r2SCAN+rVV10 predicts that zircon-type ZrSiO₄(100) deposited on tetragonal Ba₂ZnN₂(110) has an ideal work of separation (W_sep) of 0.585 J/m2, a minimum interfacial distance of 2.52 Å and an interfacial dipole energy of 0.762 eV. r2SCAN+rVV10 gives Fm-3m CeO2(111) on P-3m1 MgBr2(0001) an ideal work of separation (W_sep) of 0.337 J/m2, a minimum interfacial distance of 3.49 Å and an interfacial dipole energy of 0.509 eV. r2SCAN+rVV10 predicts that P4/mmm FeNi(101) on P-6m2 MoP(10-11) has an ideal work of separation (W_sep) of 4.15 J/m2, a minimum interfacial distance of 2.29 Å and a CPD of 0.686 eV. r2SCAN+rVV10 with HSE06 band edges predicts that a film of bcc Na(110) on perovskite LaRhO₃(110) (remark: this method failed a lab check: a barrier's change between two metals on one substrate) has an Ec − EF at the interface of 0.328 eV and an EF − Ev at the interface of 1.82 eV. HSE06 with r2SCAN's spin-orbit shift gives a vertical antimonene/BiTeCl heterostructure of monolayers (remark: unreliable, as it has next to no gap) a calculated band gap Eg of BiTeCl of 1.54 eV and a calculated band gap Eg of antimonene of 1.47 eV. r2SCAN+rVV10 with HSE06 band edges predicts that Fm-3m Pt(100) on Pc Ag2ZnSiO4(010) (remark: this method failed a lab check: a barrier's change between two metals on one substrate) has an Ec − EF at the interface of 0.736 eV and an EF − Ev at the interface of 1.44 eV. r2SCAN+rVV10 gives rhombohedral NaYS₂(101̄4) deposited on cubic GaAs(100) an ideal work of separation (W_sep) of 0.814 J/m2, a minimum interfacial distance of 2.49 Å and an interfacial dipole energy of -1.31 eV. r2SCAN+rVV10 predicts that 4H SiC(112̄0) deposited on cubic Lu₂O₃(100) has an ideal work of separation (W_sep) of 1.86 J/m2, a minimum interfacial distance of 1.63 Å and an interfacial dipole energy of 0.448 eV. r2SCAN+rVV10 with HSE06 band edges predicts that a film of tetragonal TaO₂(100) on orthorhombic Ca₂SnO₄(010) (remark: this method failed a lab check: a barrier's change between two metals on one substrate) has an Ec − EF at the interface of 0.296 eV and an EF − Ev at the interface of 4.18 eV. r2SCAN+rVV10 with HSE06 band edges predicts that a vertical MoTe₂/PtTe₂ heterostructure of monolayers has a conduction band offset ΔEc (positive if lower in PtTe₂) of 0.115 eV. r2SCAN+rVV10 with HSE06 band edges gives a cubic ZnSe₂(100)/cubic CdSe(100) heterostructure a valence band offset ΔEv (positive if lower in CdSe) of 0.350 eV and a conduction band offset ΔEc (positive if lower in CdSe) of 0.613 eV. r2SCAN+rVV10 with HSE06 band edges predicts that a rhombohedral SbI₃(0001)/trigonal BaMg₂Bi₂(0001) heterostructure has a valence band offset ΔEv (positive if lower in BaMg₂Bi₂) of -2.63 eV and a conduction band offset ΔEc (positive if lower in BaMg₂Bi₂) of -1.01 eV. r2SCAN+rVV10 gives cubic ZrIr₃(110) deposited on orthorhombic Sr₃GeO(100) (remark: this method failed a lab check: work of separation) an ideal work of separation (W_sep) of 2.41 J/m2. r2SCAN+rVV10 with HSE06 band edges predicts that a cubic BaTe(100)/cubic Ca₃BiN(100) heterostructure has a valence band offset ΔEv (positive if lower in Ca₃BiN) of -2.21 eV and a conduction band offset ΔEc (positive if lower in Ca₃BiN) of -0.872 eV. r2SCAN+rVV10 predicts that the baddeleyite-structured ZrO₂(1̄11)/Ni(111) interface has a separation between the metal and substrate slabs of 1.39 Å. derived from HSE06 and from an estimate of the branch point (r2SCAN) gives monoclinic Be₂Si₂AsP₃ (C2, #5) a shifted charge neutrality level (CNL) relative to the CBM of -1.124 eV.